Within r²SCAN+rVV10, C₈H₁₆N₂NiS₂ (C2/c) is found to have a mean electron effective mass of 18.00 m_e.

Within DFT (r2SCAN), GaZnTi₆ (P4/mmm) is found to have a formation energy of -0.23 eV/atom.

NbTa₂Se₄S₂ (P3m1) was studied in r²SCAN+rVV10, where its site moments (Nb) equals 0.41 μB.

Within hybrid DFT (HSE06), RuCrAcO₆ (C2) is found to have a sizes of the largest moments within atomic spheres (Cr) of 1.70 μB, a sizes of the largest moments within atomic spheres (Ru) of 1.62 μB and a sizes of the largest moments within atomic spheres (O) of 0.14 μB.

Within r²SCAN+rVV10, ZnGdCsSe₃ (Cmcm) is found to have a mean Bader charge (Cs) of 0.81 e, a mean Bader charge (Gd) of 1.86 e, a mean Bader charge (Zn) of 0.73 e and a mean Bader charge (Se) of -1.13 e.

Within DFT (r2SCAN), MnIr4Ga3 (Pmmm) is found to have a volume of 13.9 Å³/atom.

Within DFT (r2SCAN), FeSc₂B₆ (Pbam) is found to have a states at the Fermi level of 0.17 per eV per atom.

SnPtDy (P-62m) was studied in DFT (r2SCAN), where its mean Bader charge (Dy) equals 1.65 e, its mean Bader charge (Pt) equals -1.72 e and its mean Bader charge (Sn) equals 0.07 e.

PdIBr (P2₁/c) was studied in r²SCAN+rVV10 shifted to the HSE06 gap, where its calculated onset above band gap equals 0.02 eV, its onset of direct absorption at 10 per μm equals 1.82 eV, its direct absorption at 589 nm equals 45 per μm and its efficiency of an ideal solar cell 0.5 μm thick by direct absorption equals 29.5 %.

InCu₆Ge (P-6m2) was studied in DFT (r2SCAN), where its permittivity at 633 nm (ε1) equals -15 and its permittivity at 633 nm (ε2) equals 16.

Zn₂Au₅Pd (Pbam) was studied in DFT (r2SCAN), where its mean Bader basin volume (Pd) equals 15.8 Å³, its mean Bader basin volume (Au) equals 18.2 Å³ and its mean Bader basin volume (Zn) equals 11.5 Å³.

HgCsBr₂ (I-42m) was studied in r²SCAN+rVV10 shifted to the HSE06 gap, where its refractive index at long wavelengths equals 2.17, its electronic permittivity equals 4.71, its refractive index at 589 nm equals 2.34, its birefringence at long wavelengths equals 0.271, its birefringence at 589 nm equals 0.184 and its onset of direct absorption at 1 per μm equals 1.29 eV.